{"compound": "ferroelectric HfO2 (space group Pca2_1) with lanthanum on 12.5% of the cation sites filling contiguous a-normal cation layers in succession and compensated by vacancies on 3.12% of the oxygen sites", "system": "σ = 0, Hf28La4O62 supercell", "method": "LDA", "⟨ε^S⟩, static relative permittivity": 24.4, "static dielectric constant along the long a axis at fixed strain": 20.6, "static relative permittivity ε_r along the b axis at constant strain": 25.6, "κ along the polar axis c (static, fixed strain)": 26.9}
{"compound": "polar orthorhombic (Pca21) Hf0.5Zr0.5O2 with Sc on 6.25% of the cation sites and Cl on 3.12% of the anion sites", "system": "stress-free, one quasi-random Hf15Zr15Sc2O62Cl2 cell", "method": "LDA", "⟨ε^S⟩, static relative permittivity": 23.2, "static dielectric constant along the long a axis at fixed strain": 20.6, "static relative permittivity ε_r along the b axis at constant strain": 24.8, "κ along the polar axis c (static, fixed strain)": 24.1}
{"compound": "(111) CaTiO3/CaZrO3 perovskite SL", "system": "stress-free P21/c phase, 3/1 cation-plane repeat, pseudocubic a ≤ b ≤ c, monodomain, clamped (constant strain) at 0 K", "method": "r²SCAN+rVV10 with PBEsol's Born charges and ε∞", "remark": "this method missed its lab check; r2SCAN+rVV10 overestimates undoped CaTiO3's permittivity", "avg. static dielectric constant κ": 136, "out-of-plane static dielectric constant": 111, "ε_s along a": 125, "b-axis static dielectric constant": 141, "zero-frequency relative permittivity for E ∥ c": 141}
{"compound": "monoclinic (P21/c) Hf0.5Zr0.5O2 with La on 6.25% of the cation sites, Y on 6.25% of the cation sites and compensating vacancies on 3.12% of the O sites", "system": "stress-free, one quasi-random Hf14Zr14La2Y2O62 cell", "method": "HSE06", "⟨ε^S⟩, static relative permittivity": 19.2, "minimum principal value of the static relative permittivity tensor at fixed strain": 16.8, "intermediate principal component of the static permittivity tensor (clamped)": 19.9, "largest principal static dielectric constant at fixed strain": 21.0}
{"compound": "Hf0.5Zr0.5O2 in the tetragonal P42/nmc structure with Y replacing 6.25% of the cations and Cl replacing 3.12% of the anions", "system": "no applied stress, one SQS realization with cell contents Hf15Zr15Y2O62Cl2", "method": "PBEsol", "remark": "the same calculation in r2SCAN+rVV10 missed its lab check; the tetragonal cell is distorted, and is tetragonal only on average", "⟨ε^S⟩, static relative permittivity": 51.4, "minimum principal value of the static relative permittivity tensor at fixed strain": 21.1, "intermediate principal component of the static permittivity tensor (clamped)": 56.4, "largest principal static dielectric constant at fixed strain": 76.6}
{"compound": "perovskite SrHfO3 with 2 Sn for Hf in 8 formula units", "system": "one quasi-random cell, stress-free, space group P21/m, pseudocubic axes a ≤ b ≤ c, single domain at 0 K and fixed strain", "method": "r²SCAN+rVV10 with PBEsol's Born charges and ε∞", "remark": "this method missed its lab check", "avg. static dielectric constant κ": 23.6, "ε_s along a": 24.7, "b-axis static dielectric constant": 23.1, "zero-frequency relative permittivity for E ∥ c": 23.1}
{"compound": "strontium-doped monoclinic ZrO2, S.G. P21/c, 3.12% cation-site doping, O-site vacancies 1.56% compensating and 3.12% uncompensated", "system": "no applied stress, one SQS realization with cell contents Zr31SrO61", "method": "LDA", "remark": "not checked against measurements; the gap is narrow, which makes responses unsure", "⟨ε^S⟩, static relative permittivity": 21.0, "average high-frequency dielectric constant ε_∞": 6.42, "minimum principal value of the static relative permittivity tensor at fixed strain": 17.0, "intermediate principal component of the static permittivity tensor (clamped)": 21.1, "largest principal static dielectric constant at fixed strain": 25.0}
{"compound": "tetragonal (P42/nmc) Hf0.5Zr0.5O2 with Sc on 6.25% of the cation sites and P on 6.25% of the cation sites", "system": "stress-free, one quasi-random Hf14Zr14Sc2P2O64 cell", "method": "r²SCAN+rVV10", "remark": "this method missed its lab check; the tetragonal cell is distorted, and is tetragonal only on average; the cell is held, and may deform if free; linear only in small fields", "⟨ε^S⟩, static relative permittivity": 37.0, "minimum principal value of the static relative permittivity tensor at fixed strain": 25.0, "intermediate principal component of the static permittivity tensor (clamped)": 33.6, "largest principal static dielectric constant at fixed strain": 52.6}
{"compound": "polar orthorhombic Hf0.5Zr0.5O2 (space group Pca2_1) with 6.25% of the cations replaced by Al and 3.12% of the anions replaced by F", "system": "no applied stress, one SQS realization with cell contents Hf15Zr15Al2O62F2", "method": "r2SCAN", "⟨ε^S⟩, static relative permittivity": 23.5, "static dielectric constant along the long a axis at fixed strain": 19.4, "static relative permittivity ε_r along the b axis at constant strain": 25.4, "κ along the polar axis c (static, fixed strain)": 25.8}
{"compound": "Ruddlesden-Popper-type Ba4Hf3O10", "system": "(001) film at +2% biaxial strain, space group Cmce, the ideal Ruddlesden-Popper cell's axes a ≤ b, single domain at 0 K and fixed strain", "method": "LDA", "remark": "not checked against measurements; functionals give different space groups", "avg. static dielectric constant κ": 53.7, "static dielectric constant ε_s normal to the film plane": 22.2, "ε_s along a": 69.5, "b-axis static dielectric constant": 69.5, "zero-frequency relative permittivity for E ∥ c": 22.2}
{"compound": "rutile TiO2 codoped with 2 Mg_Ti and 4 Sb_Ti per 12 f.u.", "system": "lowest arrangement found, stress-free, space group Pmmn, the ideal rutile cell's axes a ≤ b, single domain at 0 K and fixed strain", "method": "PBEsol", "remark": "the same calculation in r2SCAN+rVV10 missed its lab check; undoped rutile TiO2 comes out much too soft", "avg. static dielectric constant κ": 36.7, "ε_s along a": 43.8, "b-axis static dielectric constant": 43.8, "zero-frequency relative permittivity for E ∥ c": 22.5}
{"compound": "yttrium-doped HfO2 in the polar Pca2_1 phase, Y on 12.5% of cation sites with compensating V_O on 3.12% of O sites", "system": "film orientation (001), -2% biaxial strain, Hf28Y4O62 simulation cell, one quasi-random structure", "method": "PBEsol", "remark": "not checked against measurements", "⟨ε^S⟩, static relative permittivity": 22.3, "static dielectric constant perpendicular to the film plane at constant strain": 25.3, "average high-frequency dielectric constant ε_∞": 4.99, "static dielectric constant along the long a axis at fixed strain": 19.4, "static relative permittivity ε_r along the b axis at constant strain": 22.1, "κ along the polar axis c (static, fixed strain)": 25.3}